## trigonal Sc3Sb2Se [P-3m1]
r²SCAN+rVV10 results
density ρ: 5.40 g cm⁻³
energy above the convex hull of competing phases: 22 meV per atom
cohesive energy (E_coh): 4.85 eV atom⁻¹
total DOS at the Fermi energy: 0.32 per eV per atom

## cubic ZrRh7 [Fm-3m]
r²SCAN results
density ρ: 11.69 g cm⁻³
energy above the convex hull of competing phases: 4 meV per atom
cohesive energy (E_coh): 5.84 eV atom⁻¹
total DOS at the Fermi energy: 0.86 per eV per atom

## CoAuTe4 [P2/m]
r²SCAN results
density ρ: 8.07 g cm⁻³
energy above the convex hull of competing phases: -2 meV per atom
cohesive energy (E_coh): 3.00 eV atom⁻¹
total DOS at the Fermi energy: 0.20 per eV per atom

## orthorhombic ordered Hf2.75Ti0.25O3N2 [Pmm2]
r²SCAN results
density ρ: 8.74 g cm⁻³
energy above the convex hull of competing phases: 58 meV per atom
cohesive energy (E_coh): 7.51 eV atom⁻¹